DFT results

r2SCAN meta-GGA predicts that a La6 O2 Sn3(101) slab (I4/mmm, no. 139) (film 4.8 angstroms in thickness) has a surface formation energy of 0.8 J m⁻².